DFT results

MnPtCuAl (F-43m), spins parallel
functional: DFT-PBEsol
cell length a: 5.995 Å
crystallographic density Dx: 10.50 g/cc
average nearest-neighbour interatomic distance: 2.596 Å

GaSb2Se (R3m)
functional: SevenNet-l3i5 (machine-learned potential)
average volume per atom: 28 Å3/atom